First-principles data

We ran r²SCAN on BaMg2SeS2 [Immm] (+3% uniaxial strain along [001]) and found that its static relative permittivity is 14.5.
We ran PBEsol on Sr6Te4SSe [C2/m] and found that its static relative permittivity is 12.8.
We ran PBEsol on In3BiSb4O12 [P1] and found that its static relative permittivity is 14.0.
We ran PBEsol on CsMgN3O6 [R3] and found that its static relative permittivity is 6.7.
When Li3SbS3Te [R3m] is calculated with PBEsol, the static relative permittivity is 5.3.
We ran r²SCAN on BaMgTeSe [Pm] and found that its static relative permittivity is 15.4.
We ran PBEsol on BaBiO2Br [I4mm] and found that its static relative permittivity is 19.7.
When RbKAuAs [P21/m] is calculated with PBEsol (remark: doubtful), the static relative permittivity is 12.8.
We ran r²SCAN on LiAsN2 [I-42d] and found that its static relative permittivity is 8.9.
When Be3CdSe2Te2 [Fmm2] is calculated with SG4, the static relative permittivity is 9.8.
We ran r²SCAN+D3(BJ) on YBO2S [Cmc21] and found that its static relative permittivity is 9.0.
We ran PBEsol on TaIrSn [F-43m] and found that its static relative permittivity is 26.6.
We ran r²SCAN on K2Li2SeTe [P4mm] (-2.4% uniaxial strain along [110]) and found that its static relative permittivity is 8.0.
We ran r²SCAN on Mg2HgZnTe4 [Pmm2] (+0.8% biaxial strain in the (100) plane) and found that its static relative permittivity is 11.2.
We ran PBEsol on InVO4 [I41/amd] (remark: doubtful: two programs disagree under PBEsol) and found that its static relative permittivity is 21.1.
We ran r²SCAN on Mg2ThS4 [Cmmm] and found that its static relative permittivity is 21.7.